Computed values

Mg3Rh (space group P6_3cm, no. 185)
functional: DFT-r2SCAN
Fermi-level density of states: 0.41 per eV per atom

Zr3Ir4Ge2Si2 (space group Immm, no. 71)
functional: DFT-r2SCAN
Fermi-level density of states: 0.54 per eV per atom

Ba2GaAl4Ge3 (space group P-4m2, no. 115)
functional: DFT-r2SCAN
Fermi-level density of states: 0.32 per eV per atom

LaRhGeN (space group P4/nmm, no. 129)
functional: DFT-r2SCAN
Fermi-level density of states: 0.33 per eV per atom

Ca4Ag3Sn (space group R-3m, no. 166)
functional: DFT-r2SCAN
Fermi-level density of states: 0.44 per eV per atom

V3Mn2Ga2 (space group R-3m, no. 166)
functional: DFT-r2SCAN
Fermi-level density of states: 0.19 per eV per atom

SrZrAs2 (space group R-3m, no. 166)
functional: r2SCAN+rVV10
Fermi-level density of states: 0.11 per eV per atom

Y2Rh3Al (space group R-3m, no. 166)
functional: DFT-r2SCAN
Fermi-level density of states: 0.42 per eV per atom

Sc3Rh2 (space group P4/mmm, no. 123)
functional: DFT-r2SCAN
Fermi-level density of states: 0.47 per eV per atom

V5Rh4Ir (space group P4/mmm, no. 123)
functional: DFT-r2SCAN
Fermi-level density of states: 0.96 per eV per atom

Pd2InF8 (space group C2/m, no. 12)
functional: r2SCAN+rVV10
Fermi-level density of states: 0.11 per eV per atom

La4Ag3 (space group I4/mmm, no. 139)
functional: DFT-r2SCAN
Fermi-level density of states: 0.80 per eV per atom

Ba7Al3N2 (space group P2/m)
functional: DFT-r2SCAN
Fermi-level density of states: 0.37 per eV per atom

Hf2ZrPd4As4 (space group Pm)
functional: DFT-r2SCAN
Fermi-level density of states: 0.089 per eV per atom

Ca2CuSn2 (space group C2/m, no. 12)
functional: DFT-r2SCAN
Fermi-level density of states: 0.31 per eV per atom

Zr5Fe4Cu (space group P4/mmm, no. 123)
functional: DFT-r2SCAN
Fermi-level density of states: 0.77 per eV per atom